| Formula | System | Method | Remark | ⁶⁷Zn quadrupolar coupling constant C_Q [MHz] | Asymmetry parameter of the nuclear quadrupole interaction |
|---|---|---|---|---|---|
| amorphous InGaZnO4 | Zn atom (bonded to 4 O; 1.94 Å from the defect) at an O vacancy (charge +2; the missing O was bonded to 2 Ga and 1 Zn; nearest metals Ga at 1.6 Å, Zn at 1.9 Å, Zn at 2.5 Å, Ga at 2.8 Å and Zn at 3.1 Å) | DFT (r2SCAN) | such values missed their lab check; a learned potential made the glass; includes a lasting rearrangement of the glass | -19.9 | 0.44 |